Simulation summary

Q: What does N12 give for the Cu8Ni (001) surface (I4/mmm) (t_film = 7.1 Å)?
A: The E_vac − EF is 4.20 eV.